Relaxed structures from a DFT study of a free-standing (112) film of 8 cation layers cut from tetragonal (P42/nmc) Hf0.5Zr0.5O2; indexed on a 3.6 × 3.6 × 5.2 Å cell, Hf and Zr in alternate planes, with 1 × (O replaced by NH) on each face per 37 Å² cell

They can include metastable forms, forms that only their symmetry keeps from distorting, and reference structures, such as a clean host or a free molecule. Many lattices were held, and may come from another functional. Learned potentials proposed many of the starting structures, and made any amorphous part.

A film (2 H, 8 Hf, 2 N, 30 O and 8 Zr atoms), relaxed in r2SCAN+rVV10:
50
Lattice="5.0625 0 0 0 7.2434 0 0 0 28.9" pbc="T T F"
H 4.79 5.609 6.984
O 1.951 2.131 7.484
N 4.058 5.627 7.692
Zr 2.793 0.475 8.232
O 4.187 2.272 8.346
Hf 2.838 3.883 8.258
O 1.674 5.889 8.257
Zr 0.219 5.789 9.6
O 1.418 3.752 9.735
O 4.011 0.181 9.909
O 1.504 0.686 9.917
Hf 0.068 2.194 10.077
O 3.914 4.215 10.063
O 1.19 5.725 11.497
O 3.748 2.107 11.571
Hf 2.567 0.4 11.753
Zr 2.545 4.11 11.754
O 1.25 2.403 11.93
O 3.638 5.967 12.082
O 1.277 0.277 13.349
O 3.829 3.891 13.41
Hf 0.02 5.882 13.528
Zr 0.01 2.282 13.576
O 3.814 0.645 13.698
O 1.322 4.289 13.691
O 1.283 2.134 15.205
O 3.852 5.734 15.211
Zr 2.541 0.496 15.327
Hf 2.552 4.14 15.374
O 1.296 6.132 15.491
O 3.808 2.503 15.554
O 1.108 4.056 16.823
O 3.782 0.376 16.972
Hf 0.037 2.38 17.149
Zr 0.014 5.913 17.149
O 1.219 0.673 17.331
O 3.723 4.299 17.407
Hf 2.601 0.588 18.827
O 1.382 5.809 18.84
O 4.036 2.096 18.984
O 1.481 2.598 18.995
O 3.95 6.273 19.169
Zr 2.75 4.236 19.302
O 1.656 0.508 20.557
O 4.203 4.137 20.646
Hf 0.307 6.141 20.646
Zr 0.262 2.308 20.671
N 1.524 4.391 21.21
O 4.483 0.652 21.419
H 2.259 4.409 21.916

A film (2 H, 8 Hf, 2 N, 30 O and 8 Zr atoms), relaxed in r2SCAN+rVV10:
50
Lattice="5.0625 0 0 0 7.2434 0 0 0 28.4" pbc="T T F"
H 4.198 5.557 7.002
O 3.235 5.573 7.108
O 1.044 2.196 7.641
O 3.444 2.262 7.941
O 0.984 5.793 8.003
Zr 2.163 0.431 8.079
Hf 2.238 3.949 8.098
O 3.675 0.126 9.401
Hf 4.845 2.145 9.384
O 3.553 4.301 9.635
O 1.03 3.791 9.736
N 1.145 0.59 9.808
Zr 0.044 5.867 9.841
O 3.91 2.081 11.232
O 1.423 5.738 11.336
Hf 2.506 0.447 11.473
Zr 2.568 4.021 11.552
O 3.912 6.064 11.673
O 1.517 2.327 11.895
O 3.879 3.927 13.131
O 1.28 0.231 13.157
Zr 0.026 2.249 13.273
Hf 5.055 5.888 13.393
O 3.801 0.643 13.482
O 1.326 4.308 13.48
O 1.188 2.13 14.98
O 3.76 5.741 14.985
Zr 2.494 0.513 15.092
Hf 2.475 4.146 15.177
O 3.708 2.501 15.329
O 1.222 6.139 15.305
O 1.074 4.042 16.627
O 3.691 0.371 16.802
Hf 5.005 2.392 16.901
Zr 0.019 5.949 17.009
O 1.137 0.711 17.097
O 3.719 4.284 17.228
Hf 2.487 0.546 18.612
N 1.394 5.858 18.646
O 4.049 2.073 18.828
O 1.506 2.573 18.778
Zr 2.731 4.278 19.072
O 3.921 6.304 19.051
Zr 0.292 2.447 20.387
Hf 0.354 6.013 20.376
O 1.59 0.572 20.475
O 4.144 4.167 20.514
O 1.464 4.26 20.826
O 4.388 0.671 21.331
H 3.418 0.654 21.398

A film (2 H, 8 Hf, 2 N, 30 O and 8 Zr atoms), relaxed in r2SCAN+rVV10:
50
Lattice="5.0625 0 0 0 7.2434 0 0 0 28.7" pbc="T T F"
H 4.218 5.542 6.983
O 3.255 5.557 7.09
O 1.066 2.185 7.628
O 3.466 2.26 7.927
O 1.007 5.785 7.992
Zr 2.185 0.42 8.059
Hf 2.26 3.939 8.088
O 3.707 0.116 9.359
Hf 4.867 2.136 9.37
O 3.578 4.294 9.629
O 1.055 3.781 9.726
N 1.175 0.582 9.797
Zr 0.063 5.856 9.829
O 3.939 2.038 11.22
O 1.422 5.725 11.344
Hf 2.528 0.448 11.447
Zr 2.598 4.027 11.553
O 3.928 6.102 11.653
O 1.554 2.334 11.906
O 4.043 3.958 12.996
O 1.328 0.233 13.153
Zr 0.051 2.243 13.27
Hf 0.037 5.867 13.366
O 3.863 0.617 13.503
O 1.452 4.339 13.496
Zr 2.494 0.531 15.043
O 1.203 2.147 15.011
O 3.808 5.693 14.989
O 3.726 2.54 15.267
Hf 2.439 4.155 15.282
O 1.244 6.152 15.327
O 0.956 4.068 16.646
O 3.648 0.397 16.754
Hf 4.96 2.378 16.907
Zr 4.97 5.946 16.948
O 1.066 0.7 17.148
O 3.58 4.3 17.214
Hf 2.47 0.597 18.61
O 1.322 5.856 18.585
O 3.963 2.089 18.774
O 1.442 2.594 18.831
O 3.862 6.264 18.958
Zr 2.655 4.267 19.167
O 1.503 0.511 20.35
Zr 0.125 2.298 20.446
Hf 0.223 6.097 20.42
O 4.15 4.116 20.516
O 1.502 4.547 20.834
N 4.344 0.621 21.34
H 3.396 0.617 21.717

A film (2 H, 8 Hf, 2 N, 30 O and 8 Zr atoms), relaxed in r2SCAN+rVV10:
50
Lattice="5.0625 0 0 0 7.2434 0 0 0 28.5" pbc="T T F"
H 4.277 5.536 6.99
O 3.315 5.552 7.103
O 1.134 2.171 7.65
O 3.535 2.261 7.953
O 1.071 5.785 8.011
Zr 2.253 0.417 8.086
Hf 2.323 3.934 8.103
O 3.78 0.114 9.382
Hf 4.933 2.12 9.398
O 3.622 4.312 9.646
O 1.107 3.78 9.738
N 1.244 0.571 9.827
Zr 0.126 5.853 9.842
O 3.953 2.073 11.214
O 1.459 5.714 11.389
Hf 2.587 0.46 11.5
Zr 2.647 3.997 11.557
O 3.972 6.071 11.673
O 1.572 2.327 11.918
O 3.986 3.922 13.098
O 1.401 0.228 13.215
Hf 0.113 5.891 13.332
Zr 0.138 2.253 13.368
O 3.915 0.646 13.479
O 1.429 4.305 13.531
O 1.381 2.136 15.028
O 3.961 5.719 14.975
Zr 2.668 0.529 15.138
Hf 2.644 4.134 15.174
O 3.929 2.553 15.292
O 1.455 6.103 15.407
O 4.102 0.455 16.587
O 1.438 3.955 16.832
Zr 0.114 6.029 16.948
Hf 0.054 2.322 17.007
O 3.99 4.31 17.118
O 1.421 0.706 17.289
N 3.77 2.209 18.679
Zr 2.653 4.172 18.663
O 3.635 6.245 18.767
O 1.087 5.712 18.861
Hf 2.397 0.661 19.107
O 1.243 2.664 19.117
Zr 4.781 2.364 20.419
Hf 4.85 6.09 20.402
O 3.597 4.239 20.494
O 1 0.52 20.555
O 3.662 0.61 20.856
O 0.78 4.467 21.398
H 1.743 4.483 21.51

A film (2 H, 8 Hf, 2 N, 30 O and 8 Zr atoms), relaxed in r2SCAN+rVV10:
50
Lattice="5.0625 0 0 0 7.2434 0 0 0 31.4" pbc="T T F"
H 3.719 4.032 6.975
O 3.09 4.471 7.552
O 1.163 1.989 8.904
O 3.593 2.085 9.224
Hf 2.362 3.681 9.222
Zr 2.328 0.316 9.413
O 1.464 5.652 9.362
O 4.119 7.086 10.167
Hf 4.989 1.915 10.653
O 3.684 4.236 10.799
O 1.144 3.59 11.02
Zr 0.249 5.676 11.077
N 1.392 0.434 11.204
O 3.746 1.876 12.245
Zr 2.716 3.833 12.628
O 1.426 5.503 12.835
O 3.963 6.134 12.808
Hf 2.497 0.385 13.011
O 1.556 2.317 13.424
O 4.098 3.843 14.1
Hf 5.038 5.771 14.545
O 1.333 0.097 14.739
O 3.859 0.744 14.76
Zr 0.195 2.312 14.92
O 1.203 4.294 15.325
O 3.735 5.724 16.08
Zr 2.727 0.464 16.486
O 1.327 2.03 16.644
O 3.863 2.675 16.667
Hf 2.508 4.248 16.858
O 1.569 6.175 17.306
O 4.088 0.457 17.983
Hf 5.029 2.389 18.394
O 1.435 3.882 18.596
O 3.961 4.512 18.569
Zr 0.187 6.186 18.777
O 1.218 0.898 19.157
N 3.924 2.336 20.2
Zr 2.782 4.339 20.326
O 3.676 6.424 20.385
O 1.154 5.783 20.606
Hf 2.458 0.857 20.751
O 1.586 2.928 21.231
Zr 4.86 2.455 21.992
O 3.998 4.363 22.039
O 1.064 0.685 22.182
Hf 4.893 6.333 22.182
O 3.696 0.783 22.502
O 0.561 5.536 23.849
H 1.192 5.973 24.425
